- half-Heusler ZrPtPb: DFT (r2SCAN) shear modulus 58.6 GPa, Young's modulus 153 GPa, Poisson ratio 0.31, density 12.1 g/cm³, hydrostatic bulk modulus 134 GPa, universal anisotropy index 0.06